Simulation summary

Q: What does DFT (PBEsol) give for orthorhombic W₂NbTaO₈ (#35) (remark: without LO-TO splitting)?
A: The top zone-centre optical mode is 769 cm⁻¹.

Task: estimate the Stillinger-Weber (force field) result for rhombohedral Zn₃Cd₂S₃Se₂ (#160) (remark: without LO-TO splitting).
Answer: top zone-centre optical mode 445 cm⁻¹

Task: estimate the DFT (PBEsol) result for Pb5S4Se (R-3m) (remark: without LO-TO splitting).
Answer: top zone-centre optical mode 231 cm⁻¹

Task: estimate the MACE-MPA-0 (machine-learned potential) result for trigonal AlNiCo (#156) (remark: without LO-TO splitting).
Answer: top zone-centre optical mode 312 cm⁻¹

Task: estimate the Stillinger-Weber (force field) result for trigonal HgCdSSe (#156) (remark: without LO-TO splitting).
Answer: top zone-centre optical mode 357 cm⁻¹

Task: estimate the SevenNet-0 (machine-learned potential) result for trigonal Al₂CuNiPt (#156) (remark: without LO-TO splitting).
Answer: top zone-centre optical mode 330 cm⁻¹

Task: estimate the PET-OMat-S (machine-learned potential) result for cubic NiAs₂ (#225) (remark: without LO-TO splitting).
Answer: top zone-centre optical mode 163 cm⁻¹

Q: What does DFT (PBE) give for monoclinic Sn₂Ge₂SeTe₃ (#8) (remark: without LO-TO splitting)?
A: The top zone-centre optical mode is 155 cm⁻¹.

Q: What does PET-OMat-S (machine-learned potential) give for orthorhombic NiCoGeSi (#26) (remark: without LO-TO splitting)?
A: The top zone-centre optical mode is 384 cm⁻¹.

Task: estimate the MACE-MPA-0 (machine-learned potential) result for monoclinic PdCoSi₂ (#4) (remark: without LO-TO splitting).
Answer: top zone-centre optical mode 363 cm⁻¹

Task: estimate the DFT (PBEsol) result for orthorhombic AuCoTi₂Ge₂ (#31) (remark: without LO-TO splitting).
Answer: top zone-centre optical mode 295 cm⁻¹

Q: What does DFT (PBEsol) give for Al4SiO8 (C2/m) (remark: without LO-TO splitting)?
A: The top zone-centre optical mode is 923 cm⁻¹.

Q: What does PET-OMAD-S (machine-learned potential) give for orthorhombic TiHfSi₄ (#38) (remark: without LO-TO splitting)?
A: The top zone-centre optical mode is 446 cm⁻¹.

Q: What does DFT (PBEsol) give for orthorhombic NbTa₂Si₆ (#21) (remark: without LO-TO splitting)?
A: The top zone-centre optical mode is 408 cm⁻¹.

Task: estimate the PET-MAD-S 1.6 (machine-learned potential) result for tetragonal WMoSi₄ (#129) (remark: without LO-TO splitting).
Answer: top zone-centre optical mode 447 cm⁻¹

Q: What does SevenNet-0 (machine-learned potential) give for rhombohedral NbTaLi₂O₆ (#148) (remark: without LO-TO splitting)?
A: The top zone-centre optical mode is 859 cm⁻¹.